First-principles data

1. (010)-oriented Ge3 Si2 Sn1 surface (space group Imm2), 6.1 Å film, hydrogen-capped: DFT (PBE) excess energy per unit surface area vs. the bulk and free H2 molecules 0.208 J/m2
2. (11-20)-oriented ordered Si0.5Ge0.5 surface (space group P-6m2), 5.9 Å film, hydrogen-capped: DFT (r2SCAN) excess energy per unit surface area vs. the bulk and free H2 molecules 0.237 J/m2
3. 4H-Ge (space group P63/mmc), (0001) surface, 6.6 Å film, hydrogen-capped: PET-MAD-S 1.6 (machine-learned potential) excess energy per unit surface area vs. the bulk and free H2 molecules 0.338 J/m2
4. C (space group Fd-3m), (111) surface, 8.2 Å film, hydrogen-capped: DFT (PBE) excess energy per unit surface area vs. the bulk and free H2 molecules -1.051 J/m2
5. (001)-oriented ordered Ge0.25Si0.75 surface (space group P2/m), 6.7 Å film, hydrogen-capped: revPBE (remark: doubtful) excess energy per unit surface area vs. the bulk and free H2 molecules 0.228 J/m2
6. (11-20)-oriented 2H-Si surface, 9.6 Å film, hydrogen-capped: PW91 (remark: doubtful: it includes the strain energy of another functional's geometry) excess energy per unit surface area vs. the bulk and free H2 molecules 0.038 J/m2
7. 3C-SiC (space group F-43m), (110) surface, 6.2 Å film, hydrogen-capped: DFT (PBEsol) excess energy per unit surface area vs. the bulk and free H2 molecules -0.044 J/m2
8. (11-20)-oriented ordered Sn0.25Si0.25Ge0.5 surface (space group R3m), 4.1 Å film, hydrogen-capped: DFT (PBEsol) excess energy per unit surface area vs. the bulk and free H2 molecules 0.252 J/m2
9. Sn2GeSi (space group R3m), (11-20) surface, 8.4 Å film, hydrogen-capped: PET-OMat-S (machine-learned potential) excess energy per unit surface area vs. the bulk and free H2 molecules 0.077 J/m2
10. (100)-oriented Ge4 Si1 Sn1 surface (space group Imm2), 6.1 Å film, hydrogen-capped: DFT (PBEsol) excess energy per unit surface area vs. the bulk and free H2 molecules 0.331 J/m2
11. hexagonal diamond Sn (space group P63/mmc), (0001) surface, 11.4 Å film, hydrogen-capped: DFT (r2SCAN) excess energy per unit surface area vs. the bulk and free H2 molecules 0.398 J/m2
12. (0001)-oriented ordered Sn0.5Ge0.5 surface (space group R-3m), 7.1 Å film, hydrogen-capped: PBE+D3 (remark: doubtful: it includes the strain energy of another functional's geometry) excess energy per unit surface area vs. the bulk and free H2 molecules 0.519 J/m2